Simulation summary

Pb3CdSe4 (I4/mmm), I4/mmm order / PET-OMat-S (machine-learned potential) / highest Γ-point phonon frequency of the simulation cell: 148.4 cm-1 / relative energy E$_{rel}$ (reference: P4/mmm ordering): 2.915 meV per atom
Ga$_3$O (P6$_3$22) / GGA-PBEsol / heat of formation: -0.36 eV/atom
Ba$_2$LuWO$_6$ (P4/mmm), -2% uniaxial strain parallel to [100] / r²SCAN / DOS within ~0.2 eV of E$_F$: 0.270 states/eV per atom / elastic strain energy: 4.562 meV per atom / uniaxial stress (tension positive): -5.351 GPa
LiAgGa$_2$Se$_4$ (I$\bar{4}$) / r²SCAN+D3(BJ) / direction-averaged hole mass m$_h$ (harmonic mean): 0.491 m0
FeCo$_3$Pd$_3$ (Cm) / EAM (force field) / lowest zone-centre optic mode frequency (negative when imaginary): 85.11 cm-1
EuOBr (P4/nmm), +1.6% uniaxial strain parallel to [001] / rev-vdW-DF2 / magnetic moment per atom: 2.00 Bohr magnetons per atom
ordered AuAl$_{0.5}$Ga$_{0.5}$O$_2$ (R$\bar{3}$m), keeping the Ag$_2$AlGaO$_4$ lattice / HSE / average nearest-neighbor distance: 1.994 Å / average distance from the Au site to its 2 nearest neighbors: 2.100 Å
Mn$_3$Si (Fm$\bar{3}$m) / RPA@PBEsol (remark: doubtful: it includes the strain energy of another functional's geometry) / heat of formation: -0.33 eV/atom; vs lab value: formation enthalpy = -136.8 kJ/mol
La$_3$CuHfSe$_7$ (P6$_3$) / PET-OMat-S (machine-learned potential) / C$_{44}$: 19.68 GPa / Hill-averaged Poisson ratio: 0.329 / polycrystalline longitudinal sound velocity: 3.356 km/s / v$_t$ (polycrystal): 1.693 km/s / elastic Debye temperature θ$_D$: 188.9 K
Hg$_2$PbBi$_5$ (Cm), (010) in-plane biaxial strain of +1.6% / PET-OMAD-S (machine-learned potential) / V/N: 29.4 A^3/atom
ordered CaAl$_{0.5}$Ga$_{0.5}$N (Pmma) / GGA-PBEsol / V/N: 15.6 A^3/atom
CsGeSbBr6 (P312) / DD-PBE0 / calculated band gap E$_g$: 4.20 eV